First-principles data

According to r2SCAN, ScZn2 in P63/mmc has a plasma energy of 3.3 eV, a root mean square Fermi speed of 0.29 ×10⁶ m/s, a states of both spins at Fermi level of 0.80 per eV per atom, an electron phonon coupling lambda of 0.46, a transport electron phonon coupling of 0.47 and a phonon energy below which half of the transport coupling lies of 18 meV.

At the r²SCAN+U and HSE06 level, monoclinic titanium vanadium oxide (TiV3O8) in Cc shows a static dielectric constant of 18.4.

According to r2SCAN, ZnAl4O7 in C2/c (remark: without LO-TO splitting) has a highest zone-center phonon of 912 cm-1.

According to r2SCAN, monoclinic magnesium aluminum nitride (Mg3Al2N4) in C2/c (absolute temperature 600 K) has a lattice thermal conductivity (a) of 4.4 W/(m K), a lattice thermal conductivity (b) of 4.9 W/(m K) and a lattice thermal conductivity (c) of 5.4 W/(m K).

According to HSE06 + SOC, holes in anatase HfO2 in I4_1/amd has a Seebeck coefficient at 600 K (doping 1e+18 per cm³) of 825 μV/K, a Seebeck coefficient at 600 K (doping 1e+19 per cm³) of 626 μV/K, a Seebeck coefficient at 600 K (doping 1e+20 per cm³) of 430 μV/K and a Seebeck coefficient at 600 K (doping 1e+21 per cm³) of 242 μV/K.

At the r2SCAN level, Pb4ZrTi3O12 in I4mm shows a mean linear thermal expansion (100 K) of 1.5 ppm/K, a mean linear thermal expansion (200 K) of 2.5 ppm/K, a mean linear thermal expansion (300 K) of 2.8 ppm/K, a mean linear thermal expansion (400 K) of 2.8 ppm/K, a mean linear thermal expansion (500 K) of 2.8 ppm/K and a mean linear thermal expansion (700 K) of 2.8 ppm/K.

At the HSE06 + SOC level, electrons in zinc-blende HgTe shows a highest power factor over relaxation time (300 K) of 0.68 ×10¹⁰ W/(m K² s), a highest power factor over relaxation time (600 K) of 2.1 ×10¹⁰ W/(m K² s) and a highest power factor over relaxation time (900 K) of 4.2 ×10¹⁰ W/(m K² s).

At the r²SCAN + SOC level, holes in K2BaCr2O8 in R-3m shows a Seebeck coefficient at 900 K (doping 1e+18 per cm³) of 840 μV/K, a Seebeck coefficient at 900 K (doping 1e+19 per cm³) of 641 μV/K, a Seebeck coefficient at 900 K (doping 1e+20 per cm³) of 443 μV/K and a Seebeck coefficient at 900 K (doping 1e+21 per cm³) of 251 μV/K.

According to r2SCAN, tetragonal Zn2GaPN4 in I-4 has an elastic constant (C16) of 0.4 GPa.

At the r²SCAN + SOC level, electrons in NaDySe2 in R-3m shows a Seebeck coefficient at 300 K (doping 1e+18 per cm³) of -526 μV/K, a Seebeck coefficient at 300 K (doping 1e+19 per cm³) of -330 μV/K, a Seebeck coefficient at 300 K (doping 1e+20 per cm³) of -149 μV/K and a Seebeck coefficient at 300 K (doping 1e+21 per cm³) of -41 μV/K.

At the r2SCAN level, hexagonal magnesium titanium oxide (Mg2Ti3O8) in P6_3mc shows a refractive indices for light polarised (across c) of 2.283 and a refractive indices for light polarised (along c) of 1.822.

According to r²SCAN+rVV10, SrTeS3 in Pna21 (at 300 K) has a lattice thermal conductivity of 0.62 W/(m K), an isotopically pure lattice thermal conductivity of 0.62 W/(m K), a lattice thermal conductivity in 100 nm grains of 0.56 W/(m K), a lattice thermal diffusivity of 0.43 mm²/s, an isochoric heat capacity of 1.45 MJ/(m³ K) and a heat capacity weighted anharmonic linewidth percent of frequency of 5.2.